{"formula": "amorphous InGaZnO4 cooled from the melt at 270 K/ps", "case": "O atom (neighbours Ga at 1.78 Å (which has 4 O), Ga at 1.95 Å (5 O), Ga at 1.96 Å (5 O)), melt-quench model no. 7, without defects", "xc": "HSE06 ΔSCF on r²SCAN geometries", "remark": "not checked against measurements; a learned potential made the glass", "oxygen 1s core-level binding energy minus its mean value in the film without defects [eV]": -0.12}